| compound | symmetry | case | theory | remark | P–O stretching force constant for the nearest O atom [eV/Å²] | bond-stretching force constant between phosphorus and each of its 2nd to 4th closest oxygen atoms [eV/Å²] |
|---|---|---|---|---|---|---|
| beta-Ga2O3 | C2/m | interstitial P, charge +5 | GGA-PBEsol | rough, as a distortion around the defect is nearly unstable | 30.5 | 26.2 |